Q: What does ωB97X-D3(BJ) give for gaseous RuO3F2 (name: difluorotrioxoruthenium)?
A: The smallest angle between two Ru–O bonds at the same Ru atom is 118 ° and the ∠(O–Ru–O)_max is 123 °.

Task: estimate the r²SCAN+rVV10 result for zb-AlN:Er with Er on 50% of cation sites (zero stress, one Al24Er24N48 special quasirandom structure (SQS)).
Answer: volume per cation 27.14 Å3

Task: estimate the r²SCAN+rVV10 result for the etch step (*O)3SiF + HF(g) + H2O(g) → (*O)2SiF2 + *OH + H2O(g) (HF breaking the Si-O back bond, with H2O as the proton's relay) on amorphous SiO2 with a surface OH concentration of 4.1 × 10¹⁴ cm⁻² (initial bond lengths at one Si site: Si–F 1.58 Å, Si–O 1.60, 1.61, 1.63 Å, cell area 1.45 nm²) (remark: one patch of a glass that a learned potential made; one site of one small amorphous model; the reference surface relaxed to a lower form; the surface is metastable, as it has a lower form).
Answer: silicon-fluorine distance in the transition-state geometry, for the bond that forms 1.78 Å, O-H distance at the transition state (a bond that the reaction forms, shorter of two) 1.03 Å, O-H distance at the transition state (a bond that the reaction forms, longer of two) 1.51 Å, r(F-H) at the TS, bond broken 1.44 Å, r(O-H) at the TS, bond broken 1.04 Å and r(Si-O) at the TS, bond broken 1.73 Å

Task: estimate the r²SCAN ΔSCF on r²SCAN+rVV10 geometries result for a surface Si atom (bonded to 3 Si, and to C of the adsorbate; 0.3 Å below the adsorbate-free surface's top heavy atom; one of 2 alike) beside intact adsorbed benzotriazole on pristine p(2×2)-reconstructed Si(100) with buckled dimers (surface coverage 0.85 nm⁻²) (remark: its lab check passed, but had no case like this).
Answer: binding energy Eb of the silicon 2p3/2 level with respect to the vacuum level of the surface without adsorbates (calibrated to one measured line) 104.42 eV, Si 2p3/2 core-level shift with respect to the substrate line 0.18 eV, Si 2p3/2 initial-state shift vs. the substrate line 0.18 eV and final-state (screening) contribution to the Si 2p3/2 binding energy shift from the substrate line 0.00 eV

Q: What does r2SCAN give for Si at the hcp Ru Σ7(0001) twist boundary (with 0.75 solute atoms per square nanometre) (remark: this method missed its lab check)?
A: The segregation energy at the most favorable segregation site, referenced to the lowest-energy bulk Ru site (negative means segregation is favorable) is -0.62 eV.

Q: What does r2SCAN give for an O vacancy with added 2 H near the interface of monoclinic HfO2(001) on amorphous SiO2 (1.5 Å into the monoclinic HfO2 from interface 1) (remark: one site in one model; not checked against measurements)?
A: The binding energy (positive if bound) relative to 2 free H atoms (Fermi level at the CBM of monoclinic HfO2) is 6.46 eV.

Q: What does PBE0-D3(BJ) give for the gas-phase reaction Al(iPr-amd)I2 → Al(iPr-amd)I + I (iPr-amd: N,N'-diisopropylacetamidinate) (remark: not checked against measurements)?
A: The molar reaction enthalpy at 298 K is 358.5 kJ/mol and the reaction entropy at 298 K and 1 bar is 141 J/(mol K).

Task: estimate the CCSD(T)//ωB97X-D3(BJ) result for the gas-phase dissociative ionization e⁻ + Se(vinyl)2 → Se(vinyl)⁺ (rearranged) + C2H3 + 2 e⁻ (remark: not checked against measurements; a ground state's spin is unsure).
Answer: thermodynamic energy threshold E_thr at 0 K 11.48 eV

Task: estimate the rev-vdW-DF2 result for Ru(0001) under a methylated silica monolayer that faces it with 4 methyl groups per Si8O12 cell (low-k model surface) (remark: not checked against measurements; an idealized interface).
Answer: work of adhesion per unit area 0.152 J m-2

Q: What does ωB97M-V//ωB97X-D3(BJ) give for the gas-phase dissociative ionization e⁻ + SnH3(vinyl) → SnH3 + C2H3⁺ + 2 e⁻ (remark: not checked against measurements)?
A: The thermodynamic energy threshold E_thr at 0 K is 11.67 eV.

Q: What does r²SCAN+rVV10 give for Mg-doped polar orthorhombic (Pca2_1) Hf0.5Zr0.5O2 with Mg on 3.12% of cation sites, compensating vacancies on 1.56% and uncompensated vacancies on 3.12% of the O sites (zero stress, one Zr16Hf15MgO61 special quasirandom structure (SQS))?
A: The effective CN of O is 3.4 and the average bond distance of O to its bonded neighbors is 2.133 Å.

Task: estimate the rev-vdW-DF2 result for the reaction 3 AlH3(N(CH3)3)(g) + Ni(CH2CHCH2)2(g) → NiAl3(s) + 3 N(CH3)3(g) + 2 CH3CHCH2(g) + 7/2 H2(g) (remark: this method missed its lab check, putting depositions too far uphill).
Answer: electronic contribution to the reaction energy -3.26 eV, thermodynamic driving force as ΔG of reaction at 200 °C, each gas at 1 bar -6.00 eV, thermodynamic driving force as ΔG of reaction at 300 °C, each gas at 1 bar -6.57 eV and thermodynamic driving force as ΔG of reaction at 400 °C, each gas at 1 bar -7.14 eV

Q: What does DD-r²SCAN give for Mo on C's site in C (Fd-3m) (net spin 1 μB at charge +1 and 2 μB at charge 0) (remark: such values missed their lab check)?
A: The lattice relaxation energy in charge state +1, starting from the relaxed structure of charge state 0 is 0.07 eV, the Huang–Rhys factor S for relaxation in charge state +1 from the geometry of charge state 0 is 1.2, the 1D effective phonon energy ħΩ, charge +1, +1/0 CCD is 62 meV, the lattice relaxation energy in charge state 0, starting from the relaxed structure of charge state +1 is 0.12 eV, the Huang–Rhys factor S for relaxation in charge state 0 from the geometry of charge state +1 is 1.5 and the 1D effective phonon energy ħΩ, charge 0, +1/0 CCD is 78 meV.

Q: What does rev-vdW-DF2 give for the reaction Ru(C2H5)Cl(CO)3* + H* → RuCl(CO)3* + C2H6* on Al-terminated RuAl(100) (remark: a much lower path may exist)?
A: The transition-state Ru–C bond length for the bond being broken is 2.35 Å, the r(C···H) of the newly forming bond in the transition structure is 1.56 Å, the absolute value of the transition-state imaginary frequency, frozen slab is 854 1/cm, the Q_ads^TS (Bader, net) is -2.88 e and the change in forward activation energy on including zero-point energy is -0.03 eV.

Q: What does rev-vdW-DF2 give for the CHOH* → COH* + H* step on the Si-terminated PtSi(011) slab (axes b < a < c)?
A: The transition-state C–H bond length for the bond being broken is 1.77 Å, the absolute value of the transition-state imaginary frequency, frozen slab is 984 1/cm, the Q_ads^TS (Bader, net) is -0.96 e and the change in forward activation energy on including zero-point energy is -0.17 eV.

Q: What does LDA give for wurtzite Al0.75Sc0.25N with Si on 6.25% of the cation sites and compensating vacancies on 2.08% of the cation sites ((0001) film at -1% biaxial strain, one quasi-random Al32Sc12Si3N48 cell) (remark: not checked against measurements)?
A: The open-circuit longitudinal sound velocity along the c axis is 9.16 km/s.

Task: estimate the r2SCAN result for a free-standing (110) slab, 0.67 nm thick, of W (tungsten) (Im-3m) (3-atomic-layer slab, ordered N adsorption on the top side at a coverage of 7 × 10¹⁴ atoms/cm²).
Answer: electronic density of states D(EF) per atom of the conducting material 0.628 states/(eV atom)

Q: What does PBE0-D3(BJ) give for gaseous MoF4?
A: The permanent dipole moment is 0.02 D, the ε_HOMO is -7.46 eV, the calculated HOMO-LUMO energy gap is 4.89 eV, the E_ZPE is 19.9 kJ/mol, the molar entropy under standard conditions of pressure, 298 K is 343 J/(mol K) and the harmonic frequency of the mode with the highest IR intensity is 685 1/cm.

Task: estimate the LAK ΔSCF on r²SCAN geometries result for an O atom (neighbours In at 2.09 Å (which has 5 O), In at 2.18 Å (5 O), In at 2.27 Å (5 O), In at 2.41 Å (5 O); 2.61 Å from the defect) at an O vacancy (charge 0; the missing O was bonded to 2 In and 1 Ga; nearest metals In at 1.6 Å, In at 1.8 Å, Ga at 2.8 Å, In at 3.2 Å and In at 3.9 Å) in a-In–Ga–Zn–O with cation ratio In:Ga:Zn = 4:1:1 (remark: not checked against measurements; a learned potential made the glass; includes a lasting rearrangement of the glass).
Answer: ΔBE(O 1s) relative to the O mean in the defect-free film 0.05 eV

Task: estimate the harmonic transition-state theory on r²SCAN+rVV10//rev-vdW-DF2 result for the elementary step CH3C(CH2)NCCH3* + * → CH3CNC(CH2)CH2* + H* on θ-CuAl2(001) with Al termination (remark: the same calculation in rev-vdW-DF2 missed its lab check on barriers).
Answer: decadic logarithm of the forward rate coefficient in s⁻¹ at 200 °C -0.2, decadic logarithm of the forward rate coefficient in s⁻¹ at 300 °C 2.2, decadic logarithm of the forward rate coefficient in s⁻¹ at 400 °C 3.8 and common logarithm of the rate constant of the back reaction in s⁻¹ per site, at 300 °C and unit coverages 4.3

Q: What does ωB97M-V without VV10//ωB97X-D3(BJ) give for gaseous GeCl3(OSiMe3) (name: trichloro(trimethylsiloxy)germane) (remark: not checked against measurements)?
A: The static isotropic electronic polarizability α_iso is 19.7 Å3.

Q: What does HSE06 on r²SCAN geometries give for an O atom (bonded to 3 Ga; 2.43 Å from the defect) at interstitial H (charge -1; as H on metal; nearest metals Ga at 1.7 Å, Ga at 1.8 Å, Ga at 2.6 Å, Ga at 3.2 Å and Ga at 3.4 Å) in non-crystalline Ga2O3 (remark: such values missed their lab check; a learned potential made the glass; usually not the lowest form at this charge)?
A: The ¹⁷O NMR quadrupolar coupling parameter C_Q is 6.09 MHz.

Task: estimate the harmonic transition-state theory on rev-vdW-DF2 result for dissociation of adsorbed SiBr3N(CH3)2 into SiBr2N(CH3)2* and Br* on Si-terminated TaSi2(10-12) (remark: this method missed its lab check on barriers).
Answer: decadic logarithm of the forward rate coefficient in s⁻¹ at 200 °C 8.3, decadic logarithm of the forward rate coefficient in s⁻¹ at 300 °C 9.0, decadic logarithm of the forward rate coefficient in s⁻¹ at 400 °C 9.5, common logarithm of the rate constant of the back reaction in s⁻¹ per site, at 300 °C and unit coverages -4.4 and log10 of the reaction probability per incident gas molecule at 300 °C -2.9

Task: estimate the HSE06 on r²SCAN geometries result for an O atom (bonded to 1 In, 1 Ga and 1 Zn; 3.54 Å from the defect) at an O vacancy holding one H (charge -1; as H on metal; the missing O was bonded to 2 In and 1 Ga; nearest metals Ga at 1.6 Å, In at 1.9 Å, In at 2.3 Å, In at 3.2 Å and Zn at 3.3 Å) in a-In–Ga–Zn–O with cation ratio In:Ga:Zn = 1:2:1 (remark: such values missed their lab check; a learned potential made the glass; metals trap two of the electrons, and in HSE06 such forms are almost never as stable as charge +1).
Answer: ¹⁷O NMR quadrupolar coupling parameter C_Q 5.06 MHz